- amorphous SiO2 with 4.1 OH per nm², reaction O-H* + O-SiMe(OMe)2* → (O)2SiMe(OMe)* + MeOH (later ligand exchange; following O-H* + SiMe(OMe)3 → O-SiMe(OMe)2* + MeOH; the grafted Si is bonded to one O of the surface), 1.45 nm² cell: RPBE//r2SCAN+rVV10 (remark: r2SCAN+rVV10 missed its lab check on barriers; one patch of a glass that a learned potential made) reaction barrier 1.51 eV, back-reaction barrier from the surface-bound products 1.32 eV